First-principles data

According to DFT (PBEsol), the (10-10) facet of Sc₂VN₃ (space group P-3m1, #164) (13.3 Å film) has a density of states within about 0.2 eV of the Fermi level of 0.404 states/eV per atom.